Σ29 (730)[001] symmetric tilt grain boundary in bcc Ta
functional: PBEsol + Landauer transport
remark: the same calculation in r2SCAN missed its lab check
specific resistance: 0.732 fΩ m²
mean electron reflection probability: 56.9 %
Landauer conductance per area: 0.7769 ×10¹⁵ S/m²

fcc Al bicrystal boundary of Σ3 asymmetric tilt type, (55-7)∥(-1-13), tilt axis [1-10]
functional: PBEsol + Landauer transport
remark: the same calculation in r2SCAN missed its lab check; a lower structure may exist
specific resistance: 0.240 fΩ m²
mean electron reflection probability (incident from the (55-7) grain): 25.4 %
mean electron reflection probability (incident from the (-1-13) grain): 27.5 %
Landauer conductance per area: 1.101 ×10¹⁵ S/m²

Ir/Ir via interface, fcc (001) on both sides, with 6.8 F atoms/nm² at the interface, listed from the bottom up, close-packed rows parallel
functional: PBEsol + spin-orbit coupling + Landauer transport
remark: the same calculation in r2SCAN missed its lab check on sharp joins of pure metals; an idealized interface; a lower structure may exist
specific resistance: 0.629 fΩ m²
mean electron reflection probability: 54.9 %
Landauer conductance per area: 0.8737 ×10¹⁵ S/m²

(201)[010] symmetric tilt GB in C11b-structure WSi2
functional: PBEsol + Landauer transport
remark: the same calculation in r2SCAN missed its lab check on pure metals' clean boundaries; a lower structure may exist; sensitive to the cell, as the crystal has few channels
specific resistance: 5.62 fΩ m²
mean electron reflection probability: 45.0 %
Landauer conductance per area: 0.07995 ×10¹⁵ S/m²

Σ7 (321)[-111] symmetric tilt grain boundary in rock-salt ZrN
functional: LAK + Landauer transport
remark: the same calculation in r2SCAN missed its lab check on pure metals' clean boundaries
specific resistance: 1.18 fΩ m²
mean electron reflection probability: 57.2 %
Landauer conductance per area: 0.4859 ×10¹⁵ S/m²

the Σ19 (331)[1-10] symmetric tilt grain boundary in rock-salt TiC
functional: r2SCAN + Landauer transport
remark: this method missed its lab check on pure metals' clean boundaries
specific resistance: 16.7 fΩ m²
mean electron reflection probability: 84.4 %
Landauer conductance per area: 0.05068 ×10¹⁵ S/m²

the CsCl-type NiAl(110) / about 10 Å of melt-quenched W2C / CsCl-type NiAl(110) junction, the lowest in energy of 3 small samples, listed from the bottom up, close-packed rows parallel
functional: LAK + Landauer transport
remark: the same calculation in r2SCAN missed its lab check on sharp joins of pure metals; a learned potential made the glass; the film is partly ordered
specific resistance: 2.99 fΩ m²
mean electron reflection probability: 75.4 %
Landauer conductance per area: 0.2518 ×10¹⁵ S/m²

(211) twin boundary in TiSi2 with the C54 structure, with a the shortest axis and c the longest
functional: PBEsol + Landauer transport
remark: the same calculation in r2SCAN missed its lab check on pure metals' clean boundaries
specific resistance: 2.41 fΩ m²
mean electron reflection probability: 61.2 %
Landauer conductance per area: 0.2543 ×10¹⁵ S/m²